Q: What does PBE give for scandium orthoniobate in P21, #4 (in the unit cell of YNbO4) (remark: doubtful)?
A: The direction-averaged hole mass m_h (harmonic mean) is 2.146 m0.

Q: What does PBE give for FeGa4 in Im-3m (remark: doubtful)?
A: The cell volume per atom is 17 Å³ per atom.

Q: What does PBE0 give for ScBN2 in Pna21, #33 (pressurized to 5 GPa)?
A: The calculated minimum direct band gap is 3.912 eV.

Q: What does r2SCAN give for BaPbZr2O6 in Fm-3m?
A: The ρ is 7.069 g/cm^3, the mean NN distance is 2.265 Å, the a is 8.365 Å and the average nearest-neighbor distance at the 12-coordinate Pb site is 2.958 Å.

Q: What does rVV10 give for TiMo2TaSe8 in Pmm2, #25 (in the unit cell of TiMo2TaS8)?
A: The density of states N(E) averaged over approximately E_F ± 0.4 eV is 0.559 states/eV per atom.

Q: What does MACE-MPA-0 (machine-learned potential) give for Hf2Ti2VN5 in I4/mmm, #139?
A: The bulk elastic modulus is 245 GPa.

Task: estimate the PET-MAD-S 1.6+D3(BJ) (machine-learned potential) result for Cd3Hg2S3Se2 in R3m, #160 (-1.5% biaxial (0001) strain at constant perpendicular cell length) (remark: without LO-TO splitting).
Answer: top zone-centre optical mode 300 cm⁻¹

Task: estimate the r²SCAN+rVV10 result for YScInN3 in Imm2, #44 (under +1.8% shear between [001] and [100]) (remark: doubtful).
Answer: direction-averaged hole mass m_h (harmonic mean) 0.634 m0

Q: What does PBE give for PbTiTe3 in Amm2?
A: The ρ is 6.311 g/cm^3, the mean NN distance is 2.783 Å, the a is 5.413 Å, the lattice parameter b is 7.903 Å, the unit-cell parameter c is 7.846 Å and the average distance from the Te site to its first coordination shell is 2.735 Å.

Task: estimate the HSE06@PBE result for Al2B2N3As in Pmm2.
Answer: calculated electronic band gap 1.6 eV

Q: What does PBE give for MgAuP in P-62m, #189 (in the unit cell of MgAgP)?
A: The mean NN distance is 2.596 Å and the average nearest-neighbor distance at the 4-coordinate Au site is 2.616 Å.

Task: estimate the rigid-ion Morse (force field) result for CaZnO2 in P-4m2, #115 (+1.5% biaxial (001) strain at constant perpendicular cell length) (remark: doubtful: it relaxed to a cell whose proportions differ from the given one's by over 8%).
Answer: min. optical phonon freq. at Γ (imag. as negative) 159.3 cm⁻¹